Computed values

According to r2SCAN meta-GGA, Sr₂Zn₇ (space group No. 63) has a density of 5.96 g/cc, a formation energy with respect to competing phases of 98 meV/atom, a cohesive energy of 1.70 eV/atom and a total DOS at the Fermi energy of 0.42 per eV per atom.
At the r2SCAN meta-GGA level, NaSr₄B₃N₆ (space group No. 229) shows a bulk modulus B0 of 79 GPa.
At the HSE06 hybrid DFT level, rubidium tellurite (space group No. 12) shows a theoretical VBM–CBM gap of 4.8 eV.
At the AMSET without the carriers' screening of phonons (r2SCAN's bands fitted to HSE06's, with spin-orbit coupling) level, chalcopyrite silver gallium diselenide shows an electron mobility at 600 K (AMSET) of 217 cm2/V·s, a Seebeck coefficient calculated with AMSET at 600 K and an electron concentration of 10¹⁹ cm⁻³ of -147 uV/K, an AMSET electron mobility along the second-best axis at 600 K of 204 cm2/V·s, an intrinsic electron–polar-phonon scattering rate at 600 K of 52.9 per ps, a relative contribution of polar optical phonons to electron scattering in the pure crystal at 600 K of 92 % and an electrical conductivity at an electron concentration of 10¹⁹ cm⁻³ and 600 K (AMSET) of 245 S/cm.